Computed values

C6H14Bi2I8N2O4S2 [P2_1] | hybrid DFT (HSE06) | calculated lowest direct bandgap 3.15 eV | calculated E_gap with SO coupling 2.08 eV | calculated spin-orbit-corrected direct band-gap energy 2.08 eV
MgRhBi [F-43m] | DFT (r2SCAN) | density of states at the Fermi level with spin-orbit coupling 0.62 per eV per atom
Ti3NiAl3Si2 [P-62m] | DFT (r2SCAN) (remark: metallic, and in good metals electrons carry most of the heat) | ratio of bulk to shear moduli (K/G) 1.77 | longitudinal sound velocity 7.60 km s⁻¹ | shear wave velocity 4.31 km s⁻¹ | average speed of sound 4.79 km s⁻¹ | Debye temperature θD 585 K | lower limit of lattice thermal conductivity 1.5 W m-1 K-1
NdAg2Si2 [I4/mmm] | DFT (r2SCAN) | worst-axis resistivity scaling figure of merit ρ0 × λ 21.3 ×10⁻¹⁶ Ω m²